compound & symmetry & case & functional & remark & result \\
\hline
wurtzite ZnO & P63mc & vanadium (V, which isn't a vacancy) on Zn's site, charge +2, spin 1/2, about Cs symmetry, nucleus: V with 4 O at 1.80 to 1.82 Å, part of the defect and with the most spin & DD-PBE0 on HSE06 geometries & not checked against measurements & quadrupole coupling eQVzz/h of ⁵¹V -8.71 MHz \\
gas-phase reaction Pt(CH3)3Cp → Pt(CH3)2 + cyclo[CH(CH3)CHCHCHCH] & - & - & r2SCAN-D4//PBE0-D3(BJ) & the same calculation in ωB97M-V missed its lab check on main-group barriers & activation enthalpy at 298 K (one step) 191.8 kJ/mol \\
C & Fd-3m & interstitial As, charge +1, 2 unpaired electrons & HSE06 (partly with r2SCAN force constants) + T-matrix & not checked against measurements; leaves out scattering by the defect's spin or reorientation; from a small supercell, whose images affect the defect strongly & resonant phonon-scattering frequency 5.9 THz \\
interstitial Ru in amorphous AlN & - & charge state q = +4, electron chemical potential at midgap, average over the cells' most stable sites & HSE06 on r2SCAN geometries & not checked against measurements; a learned potential made the glass & solution energy (against a free Ru atom) 0.79 eV \\
chlorinated α-Al2O3(0001), with 5.1 terminal Cl and 5.1 bridging OH per nm² & - & etch step *AlCl + *O + HF(g) + H2O(g) → *AlCl-F + *O-H + H2O(g) (HF splitting its H-F bond over AlCl and O, with H2O as the proton's relay), 1.37 nm² cell & rev-vdW-DF2//r2SCAN+rVV10 & not checked against measurements; a barrierless path may exist; a higher saddle may lie on the way; the saddle covers only a later part of the step; the saddle covers only part of the step & reverse barrier (from the adsorbed products) 0.56 eV \\
[TiF$_6$]²⁻ in aqueous solution & - & octahedral, S = 0 & B3LYP-D4/C-PCM with no outer waters & - & highest harmonic wavenumber 573 cm-1 \\
low quartz (silicon dioxide) & - & phosphorus–fluorine defect pair (PSi–FO), charge +1, spin 1/2, about C1 symmetry, nucleus: O with 1 P at 1.55 Å and 1 Si at 1.68 Å, 1.55 Å from the atom with the most spin & hybrid DFT (HSE06) & this charge is never the stable one & net p spin on the atom (in its PAW sphere) 0.087 electrons \\
P42/nmc tetragonal Hf$_{0.5}$Zr$_{0.5}$O$_2$:(Gd,F), Gd on 6.25% of cation sites, F on 3.12% of anion sites & - & fully relaxed, single Hf$_{15}$Zr$_{15}$Gd$_2$O$_{62}$F$_2$ SQS & DFT (LDA) & not checked against measurements & mean optical permittivity 5.28 \\